amorphous phase of In-Ga-Zn-O with 1:1:4 cation stoichiometry, O atom (bonded to 2 Ga and 1 Zn at 1.86 to 2.06 Å), defect-free, quenched sample 1
functional: HSE06 on r2SCAN geometries
remark: such values missed their lab check; a learned potential made the glass
oxygen-17 quadrupolar coupling C_Q: 4.50 MHz

reduced-density amorphous InGaZnO₄ (ρ = 5.53 g cm⁻³), O atom (neighbours Ga at 1.89 Å (which has 4 O), Zn at 1.89 Å (3 O), Zn at 2.08 Å (4 O), In at 2.28 Å (5 O); 2.64 Å from the defect) at an O vacancy holding one H (charge +1; as H on metal; the missing O was bonded to 2 In and 1 Zn; nearest metals In at 2.1 Å, In at 2.1 Å, Zn at 2.7 Å, Zn at 3.6 Å and Zn at 3.6 Å)
functional: HSE06 on r2SCAN geometries
remark: such values missed their lab check; a learned potential made the glass
oxygen-17 quadrupolar coupling C_Q: 2.31 MHz
quadrupolar asymmetry parameter η_Q: 0.72

amorphous ternary oxide containing gallium and zinc in a mole ratio of 1 to 5, O atom (bonded to 1 Ga and 3 Zn; 2.86 Å from the defect) at interstitial H (charge +1; as a hydroxyl; nearest metals Zn at 2.4 Å, Zn at 2.6 Å, Zn at 2.6 Å, Zn at 3.0 Å and Ga at 3.0 Å)
functional: LAK on r2SCAN geometries
remark: such values missed their lab check; a learned potential made the glass
oxygen-17 quadrupolar coupling C_Q: -3.60 MHz

amorphous In2O3, O atom (bonded to 3 In at 1.97 to 2.12 Å), defect-free, quenched sample 4
functional: r2SCAN
remark: such values missed their lab check; a learned potential made the glass
oxygen-17 quadrupolar coupling C_Q: 5.25 MHz
quadrupolar asymmetry parameter η_Q: 0.60

amorphous ternary oxide containing gallium and zinc in a mole ratio of 1 to 1, O atom (bonded to 2 Ga and 1 Zn; 2.97 Å from the defect) at an O vacancy holding one H (charge -1; as H on metal; the missing O was bonded to 2 Ga and 2 Zn; nearest metals Zn at 1.9 Å, Ga at 2.1 Å, Ga at 2.1 Å, Zn at 2.2 Å and Zn at 3.2 Å)
functional: LAK on r2SCAN geometries
remark: such values missed their lab check; a learned potential made the glass; metals trap two of the electrons, and in HSE06 such forms are almost never as stable as charge +1
oxygen-17 quadrupolar coupling C_Q: 4.78 MHz

amorphous In-Ga-Zn oxide (In:Ga:Zn = 1:2:1), O atom (bonded to 1 In and 2 Ga; 3.63 Å from the defect) (the higher in coupling of 2 such) at an O vacancy holding two H (charge 0; as two H on metals; the missing O was bonded to 1 Ga and 3 Zn; nearest metals Zn at 1.7 Å, Zn at 1.9 Å, Zn at 1.9 Å, Ga at 2.4 Å and In at 3.5 Å)
functional: LAK on r2SCAN geometries
remark: such values missed their lab check; a learned potential made the glass; includes a lasting rearrangement of the glass
oxygen-17 quadrupolar coupling C_Q: 5.72 MHz

amorphous phase of In-Ga-Zn-O with 2:2:1 cation stoichiometry, O atom (bonded to 3 In and 1 Ga at 1.83 to 2.49 Å), defect-free, quenched sample 8
functional: LAK on r2SCAN geometries
remark: such values missed their lab check; a learned potential made the glass; the sign means little, as η is near 1
oxygen-17 quadrupolar coupling C_Q: -2.52 MHz

amorphous In-Ga-Zn oxide (In:Ga:Zn = 5:1:3), O atom (neighbours Ga at 1.84 Å (which has 4 O), Zn at 1.94 Å (4 O), In at 2.08 Å (5 O); 3.46 Å from the defect) at an O vacancy (charge +2; the missing O was bonded to 3 In and 1 Zn; nearest metals Zn at 2.1 Å, In at 2.5 Å, In at 2.8 Å, In at 2.9 Å and Zn at 3.2 Å)
functional: HSE06 on r2SCAN geometries
remark: such values missed their lab check; a learned potential made the glass; includes a lasting rearrangement of the glass
oxygen-17 quadrupolar coupling C_Q: 3.60 MHz
quadrupolar asymmetry parameter η_Q: 0.09

amorphous phase of In-Ga-Zn-O with 1:1:2 cation stoichiometry, O atom (bonded to 1 In, 1 Ga and 2 Zn; 3.41 Å from the defect) at interstitial H (charge -1; as a hydroxyl; nearest metals Zn at 2.5 Å, Zn at 2.5 Å, Zn at 2.6 Å, Ga at 2.7 Å and In at 2.8 Å)
functional: HSE06 on r2SCAN geometries
remark: such values missed their lab check; a learned potential made the glass; metals trap two of the electrons, and in HSE06 such forms are almost never as stable as charge +1; includes a lasting rearrangement of the glass
oxygen-17 quadrupolar coupling C_Q: 3.91 MHz

amorphous In-Ga-Zn oxide (In:Ga:Zn = 1:3:6), O atom (bonded to 1 In, 1 Ga and 2 Zn; 3.05 Å from the defect) at an O vacancy holding one H (charge -1; as H on metal; the missing O was bonded to 1 In and 2 Zn; nearest metals Zn at 1.8 Å, In at 2.1 Å, Zn at 2.8 Å, Zn at 2.8 Å and Zn at 3.0 Å)
functional: r2SCAN
remark: such values missed their lab check; a learned potential made the glass; it may ionize in a larger cell; metals trap two of the electrons, and in HSE06 such forms are almost never as stable as charge +1
oxygen-17 quadrupolar coupling C_Q: -2.28 MHz
quadrupolar asymmetry parameter η_Q: 0.21

amorphous ternary oxide containing indium and gallium in a mole ratio of 2 to 1, O atom (bonded to 1 In and 2 Ga; 3.65 Å from the defect) at interstitial H (charge +1; as a hydroxyl; nearest metals In at 2.5 Å, In at 2.6 Å, Ga at 2.6 Å, In at 2.6 Å and In at 2.7 Å)
functional: LAK on r2SCAN geometries
remark: such values missed their lab check; a learned potential made the glass
oxygen-17 quadrupolar coupling C_Q: 4.66 MHz

amorphous phase of In-Ga-Zn-O with 4:1:1 cation stoichiometry, O atom (bonded to 3 In and 1 Zn; to 2 In and 1 Zn without the defect; 3.86 Å from the defect) at an O vacancy holding one H (charge +1; as H on metal; the missing O was bonded to 3 In and 1 Zn; nearest metals Zn at 1.9 Å, In at 2.1 Å, In at 2.2 Å, In at 2.4 Å and In at 3.6 Å)
functional: LAK on r2SCAN geometries
remark: such values missed their lab check; a learned potential made the glass
oxygen-17 quadrupolar coupling C_Q: -1.73 MHz